Computed values

We ran r²SCAN on an N vacancy with added H near the interface of SiO2 on the polar faces of GaN (3.9 Å into the GaN from interface 1, the Ga face, (0001), of GaN against SiO2) (remark: one site in one model; a metastable level in HSE06; the same calculation in HSE06 missed its lab check) and found that its trap energy E_T − E_V for the +1/0 transition, with respect to the GaN valence band is 1.37 eV.